Computed values

[r2SCAN meta-GGA] La3Ag2NiGa2Sn (Amm2, no. 38) (remark: doubtful): mixing enthalpy with respect to P-62m La3Ag2NiSn3 and P-62m La3Ag2NiGa3 = -3.084 meV atom⁻¹